ordered Ge0.5Si0.5O2 (space group I-4) by r2SCAN -> formation energy per atom -2.40 eV/atom